Computed values

We ran r2SCAN on a N atom occupying an O lattice site (N_O) in c-In2O3 (charge +3, C1 symmetry, local vibrational mode: the only one, mainly a stretch of O-N) (remark: its lab check passed, but had no case like this) and found that its change in harmonic vibrational frequency on ¹⁵N labelling of the ¹⁴N atom of the defect is -24.2 cm-1 and its harmonic isotopic shift on replacing ¹⁶O with ¹⁸O at a site 1.27 Å from the defect's N is -35.8 cm-1.
We ran r2SCAN on Li on Ga's site in wurtzite GaN [P63mc] (charge -2, C3v symmetry, local vibrational mode: the 6th highest of 7, 2-fold degenerate, in a phonon gap) (remark: its lab check passed, but had no case like this) and found that its harmonic isotope shift for ⁷Li → ⁶Li substitution at the defect Li site is 8.0 cm-1.
When a H interstitial defect adjacent to an Y atom occupying a Hf lattice site (H_i–Y_Hf) in o-HfO2 [Pca21, orthorhombic] (charge -2, C1 symmetry, local vibrational mode: the 2nd highest of 3) is calculated with r2SCAN, the deuterium isotopic shift Δν in the harmonic approximation (D substituted for the defect H) is -336.8 cm-1 and the harmonic isotopic frequency ratio ω_H/ωD (D substituted for the H atom of the defect) is 1.373.
When interstitial N adjacent to a Zr atom occupying an Al lattice site (N_i–Zr_Al) in wurtzite AlN (charge +1, C1 but nearly Cs symmetry, local vibrational mode: the only one, mainly a stretch of N-N) is calculated with r2SCAN (remark: the structure changed as it relaxed), the change in harmonic vibrational frequency on ¹⁵N labelling of the ¹⁴N atom of the defect is -20.2 cm-1 and the Δω_harm (¹⁴N → ¹⁵N, one N at 1.35 Å from the defect N) is -22.4 cm-1.
We ran r2SCAN on a H interstitial defect adjacent to an Al atom occupying a Ge lattice site (H_i–Al_Ge) in alpha-quartz GeO2 (charge 0, C1 symmetry, local vibrational mode: the 3rd highest of 6, in a phonon gap) (remark: its lab check passed, but had no case like this) and found that its deuterium isotopic shift Δν in the harmonic approximation (D substituted for the defect H) is -19.1 cm-1, its harmonic isotopic frequency ratio ω_H/ωD (D substituted for the H atom of the defect) is 1.029 and its harmonic isotopic shift on replacing ¹⁶O with ¹⁸O at a site 0.98 Å from the defect's H is -5.2 cm-1.
We ran r2SCAN on a N atom occupying an O lattice site adjacent to a B atom occupying a Mg lattice site (N_O–B_Mg) in rock-salt MgO (charge -2, C4v symmetry, local vibrational mode: the only one, mainly a stretch of B-N) (remark: its lab check passed, but had no case like this) and found that its change in harmonic vibrational frequency on ¹⁵N labelling of the ¹⁴N atom of the defect is -25.0 cm-1 and its change in harmonic wavenumber when the defect's boron-11 atom is replaced by boron-10 is 33.2 cm-1.
We ran r2SCAN on interstitial C adjacent to Ge on a lattice site (C_i–Ge_C) in cubic diamond (C) (charge -1, Cs symmetry, local vibrational mode: the 4th highest of 5 found about its light atoms, mostly of atoms other than the defect's C) (remark: the defect has a further local mode, which wasn't calculated) and found that its change in harmonic wavenumber when one carbon-12 atom 1.32 Å from the defect's carbon is replaced by carbon-13 is -24.2 cm-1.
We ran r2SCAN on a Sn atom occupying a Ga lattice site adjacent to a C atom occupying an As lattice site (Sn_Ga–C_As) in ZB GaAs (charge 0, C3v symmetry, local vibrational mode: the 2nd highest of 2, mainly a stretch of Sn-C) and found that its ¹²C→¹³C isotope shift of the harmonic frequency for the defect's C atom is -20.3 cm-1.